We ran r2SCAN+rVV10 on an O atom (bonded to H and C, and to Si of the surface; donating an H bond to O) of intact adsorbed hexafluoroacetylacetone (enol) on clean (0001) surface of β-Si3N4 (coverage 0.67 per nm²) (remark: the surface is metastable, as it has a lower form; at best metastable, as a reacted form is lower) and found that its O–H bond length is 1.01 Å, its O–C bond length is 1.48 Å, its O–Si bond length to the surface is 1.83 Å, its H···A contact length of the donated hydrogen bond (A = O) is 1.76 Å and its vertical position with respect to the top non-H surface atom prior to adsorption is 0.9 Å.
When a surface O atom (bonded to H and Hf, and to Ta of the adsorbate; donating an H bond to O; 0.6 Å above the adsorbate-free surface's top heavy atom) beside reacted Ta(NtBu)(NEt2)3 (turned into C16H40N4Ta (with H from the slab, on O)) on hydroxylated monoclinic HfO2(-111) surface (2.3 terminal OH/nm², 2.3 bridging OH/nm²) (coverage 0.57 per nm²) is calculated with r2SCAN+rVV10 (remark: other products may be lower), the O–H bond length is 0.97 Å, the O–Hf bond length is 2.15 Å, the oxygen–tantalum bond distance to the adsorbate is 2.21 Å and the H···A contact length of the donated hydrogen bond (A = O) is 1.85 Å.
When an O atom (in ClHO2V; bonded to H and V; accepting an H bond from O, donating an H bond to O) of the adsorbed product of the step O-VOCl2* + H2O → O-VOCl(OH)* + HCl (earlier: VOCl3 binds at O-H and loses Cl as HCl) on OH-terminated α-cristobalite SiO2(101) bearing 4.9 single Si–OH groups per square nanometer (coverage 0.61 per nm²) is calculated with r2SCAN+rVV10 (remark: the product may have lower forms), the O–H bond length is 0.98 Å, the O–V bond length is 1.76 Å, the d(H···A) of the H-bond accepted from O is 2.04 Å, the H···A contact length of the donated hydrogen bond (A = O) is 1.87 Å and the vertical position with respect to the top non-H surface atom prior to adsorption is 1.2 Å.
When an O atom (bonded to H and C; donating an H bond to O) of intact adsorbed CF3COOH on pristine (101) facet of anatase TiO2 (coverage 0.86 per nm²) is calculated with r2SCAN+rVV10, the O–H bond length is 1.05 Å, the O–C bond length is 1.28 Å, the H···A contact length of the donated hydrogen bond (A = O) is 1.45 Å and the vertical position with respect to the top non-H surface atom prior to adsorption is 1.9 Å.
When an O atom (bonded to H and C, and to Ga of the surface; donating an H bond to N) of intact adsorbed iPrOH on bare (10-10) face of GaN (coverage 1.01 per nm²) is calculated with r2SCAN+rVV10 (remark: at best metastable, as a reacted form is lower), the O–H bond length is 1.08 Å, the O–C bond length is 1.46 Å, the O–Ga bond length to the surface is 1.99 Å, the H···A contact length of the donated hydrogen bond (A = N) is 1.53 Å and the vertical position with respect to the top non-H surface atom prior to adsorption is 1.5 Å.
When an O atom (bonded to H and C, and to Pd of the surface) of intact adsorbed iPrOH on clean Pd(111) (coverage 0.95 per nm²) is calculated with r2SCAN+rVV10, the O–H bond length is 0.97 Å, the O–C bond length is 1.45 Å, the O–Pd bond length to the surface is 2.30 Å and the vertical position with respect to the top non-H surface atom prior to adsorption is 2.3 Å.